First-principles data

According to r2SCAN, Zr2Ir2In (P4/mbm, #127) has a ρλ along the worst axis of 18.5 ×10⁻¹⁶ Ω m².
At the r2SCAN level, CaRuO3 (R-3c) shows an imaginary part of the interband dielectric function at 0.5 eV of 24, an imaginary part of the interband dielectric function at 0.75 eV of 5.6, an imaginary part of the interband dielectric function at 1 eV of 2.4, an imaginary part of the interband dielectric function at 1.25 eV of 1.1, an imaginary part of the interband dielectric function at 1.5 eV of 0.64 and an imaginary part of the interband dielectric function at 2 eV of 1.8.
At the r2SCAN+rVV10 level, C5H5ON3 (P-1) shows an energy separation between the two highest valence bands of 0.13 eV.
According to r2SCAN, catamarcaite Cu6GeWS8 has a shear modulus of 28.6 GPa, a modulus of elasticity in tension of 75.0 GPa, a Poisson's coefficient ν of 0.31, a theoretical density of 4.91 g/cc, an incompressibility K of 66.2 GPa and a universal anisotropy factor AU of 0.11. Experimentally, Cu6GeWS8 (P63mc) has a density of 4.892 g/cm³ (catamarcaite, hexagonal, calculated from X-ray cell).
According to r2SCAN+rVV10, Rb2Na2TeS (P4mm) has an energy above the convex hull of 26 meV per atom, an atomisation energy per atom of 2.81 eV atom⁻¹, a theoretical density of 3.27 g/cc and a SOC-corrected formation energy of -1.223 eV atom⁻¹.
According to r2SCAN+rVV10, K2AgCaCl5 (Cmc2_1, #36) has an electron effective mass along the a axis of 0.43 m_e, an electron effective mass along [001] of 0.46 m_e and an effective electron mass in the b direction of 0.60 m_e.
At the r2SCAN+rVV10 level, C6H18SSi2 (C2/c) shows an electron effective mass at 9° from the c axis of 0.55 m_e and an electron effective mass perpendicular to that direction of 0.59 m_e.
At the r2SCAN+U level, V6O11F (Pm, #6) shows a 300 K effective density of valence-band states NV of 2.2e+19 cm^-3, an energy separation to the next valence band of the same spin of 0.23 eV and a separation of the valence-band edges of the two spin channels of 1.33 eV.
According to r2SCAN, Pd3Sn2 (Ibam, #72) has a mean Bader effective charge QB of Pd of -0.45 e and a mean Bader effective charge QB of Sn of 0.67 e.
According to HSE06, CaLa2S2F4 (I4/mmm) has a theoretical smallest direct gap of 2.66 eV and a theoretical electronic band gap Eg with SOC included of 2.61 eV.
According to r2SCAN, C6H16Cl2N12O (Cmc2_1, #36) has a r²SCAN bandgap excluding SOC of 4.72 eV.
At the r2SCAN level, CaAuSi (C2/m, #12) shows a Si–Si nearest-neighbor distance of 2.39 Å, a shortest Au–Si bond length of 2.53 Å and a shortest Ca–Au bond length of 3.06 Å.
According to r2SCAN+rVV10, Y4BiPSe2 (P2/m, #10) has an elastic tensor component C46 of 22.7 GPa.
According to r2SCAN, the 189Os Mössbauer spectrum of DyOs2 (P63/mmc) has an average isomer shift relative to a ¹⁸⁹Ir source of -1.40 mm/s.
At the r2SCAN level, Ba2ZnSi (P2_1/m, #11) shows an unscreened free-electron (Drude) plasma energy of 1.13 eV, a minimum unscreened plasma energy over polarizations of 0.96 eV, an energy of the lowest plasmon mode of 9.65 eV, a solar energy absorption of an opaque layer of 57 %, a visible light transmission (VLT) through a 10 nm film of 37 % and a bandwidth of hyperbolic dispersion of 0.00 eV.
According to r2SCAN, Ag2Zn8Al (C2/m, #12) has a DOS at the Fermi level of 0.28 per eV per atom.
According to r2SCAN, Am(OH)3 (P6_3/m, #176) has a mean Bader effective charge QB of Am of 2.20 e, a mean Bader effective charge QB of O of -1.28 e and a mean Bader effective charge QB of H of 0.54 e.
According to r2SCAN+U, BaSrMnO4 (I4mm, #107) has a magnetization M of 0.00 μB/atom.
At the r2SCAN level, CrPt6Cu (P4/mmm, #123) shows an abs(m_spin) on Cr (SOC) of 2.93 μB.
According to r2SCAN+rVV10, Tl6AtBr5 (C2/m, #12) has a mean atoms-in-molecules (AIM) basin volume for Tl of 33.1 Å3, a mean atoms-in-molecules (AIM) basin volume for At of 52.0 Å3 and a mean atoms-in-molecules (AIM) basin volume for Br of 39.0 Å3.
At the r2SCAN level, LaCo2Si4 (Pnma, #62) shows a La-site Vzz of 5.30 ×10²¹ V/m², a ηQ(La) of 0.15, a La quadrupolar coupling constant CQ (absolute value) of 26.4 MHz and a highest nuclear quadrupole resonance frequency of lanthanum of 5.64 MHz.
At the r2SCAN level, LaY4P5 (Immm, #71) shows a shortest Y–P bond length of 2.84 Å and a shortest La–P bond length of 2.89 Å.
At the r2SCAN level, Fe4NiRh3 (I4/mmm, #139) shows a volume dependence of the magnetic moment, ∂ln m/∂ln V of 0.29 and an incompressibility K of 205 GPa.
At the r2SCAN level, LaNiSn3 (Cmmm, #65) shows a shortest Ni–Sn bond length of 2.49 Å and a shortest La–Sn bond length of 3.37 Å.
According to r2SCAN, La6NiRuIn2 (R-3) has a mean atoms-in-molecules (AIM) basin volume for La of 27.7 Å3, a mean atoms-in-molecules (AIM) basin volume for Ni of 22.7 Å3, a mean atoms-in-molecules (AIM) basin volume for Ru of 26.8 Å3 and a mean atoms-in-molecules (AIM) basin volume for In of 51.2 Å3.
According to r2SCAN, NbNiAs (Pnma, #62) has a ⟨ε2^inter⟩ (800–2500 nm) of 41.
At the r2SCAN+rVV10 level, BaSbAs (Amm2, #38) shows a mean atoms-in-molecules (AIM) basin volume for Ba of 27.8 Å3, a mean atoms-in-molecules (AIM) basin volume for Sb of 37.2 Å3 and a mean atoms-in-molecules (AIM) basin volume for As of 31.2 Å3.
According to r2SCAN, HfTi4Ru5 (P4/mmm) has a Hf-site Vzz of 0.48 ×10²¹ V/m², a ηQ(Hf) of 0.00, a Hf quadrupolar coupling constant CQ (absolute value) of 39.1 MHz and a highest nuclear quadrupole resonance frequency of hafnium of 8.37 MHz.
At the r2SCAN level, Sc2Cr2Ge2C (C2/m) shows a Sc-site Vzz of 0.89 ×10²¹ V/m², a ηQ(Sc) of 0.78, a Sc quadrupolar coupling constant CQ (absolute value) of 4.73 MHz, a highest nuclear quadrupole resonance frequency of scandium of 0.948 MHz, a Cr-site Vzz of -3.84 ×10²¹ V/m² and a ηQ(Cr) of 0.59.
According to r2SCAN+rVV10, BaPbSn2Se4 (P2/m, #10) has an effective electron mass in the b direction of 0.12 m_e, an effective mass of electrons in the [101] direction of 0.12 m_e and an effective mass of electrons in the [10−1] direction of 0.65 m_e.
At the r2SCAN level, Fe6NiRh (Cmmm, #65) shows a 3d-projected electron count per Fe site in the occupied bands of 6.7, a centroid of the occupied Fe 3d PDOS (EF = 0) of -2.91 eV, a 3d-projected electron count per Ni site in the occupied bands of 8.7, a centroid of the occupied Ni 3d PDOS (EF = 0) of -3.21 eV, a 4d-projected electron count per Rh site in the occupied bands of 8.4 and a centroid of the occupied Rh 4d PDOS (EF = 0) of -3.47 eV.
At the r2SCAN level, Lu4Ni13C4 (Cmmm, #65) shows a C–C nearest-neighbor distance of 1.36 Å, a shortest Ni–C bond length of 1.85 Å, a Ni–Ni nearest-neighbor distance of 2.37 Å and a shortest Lu–Ni bond length of 2.60 Å.